Simulation summary

At the DFT-PBEsol level, MoSnV2 [Ama2] (-1.5% biaxial strain in the (010) plane) shows a strain energy E_s of 7.069 meV atom⁻¹ and a mean biaxial stress (tension positive) of -4.907 GPa.

At the DFT-r2SCAN level, Ba2MnNbO6 [Fm-3m] (spins alternating (111) planes) shows an atomic volume of 13.3 A^3/atom.